DFT results

Crystal  Space group  System  Theory  Result
LiFeN  P6<sub>3</sub>mc  +1.5% [0001] uniaxial strain, lateral dimensions fixed  DFT (PBEsol)  mean nearest-neighbour distance 1.919 Å; min. Fe–1NN distance 1.760 Å; maximum first-shell bond length around iron 1.760 Å
GeSb<sub>2</sub>S<sub>2</sub>Te<sub>2</sub>  -  two-dimensional structure, -1.6% in-plane biaxial strain  rVV10  mean nearest-neighbour distance 2.819 Å; out-of-plane distance between the outermost atoms 11.13 Å; min. Sb–1NN distance 2.709 Å; maximum first-shell bond length around antimony 3.194 Å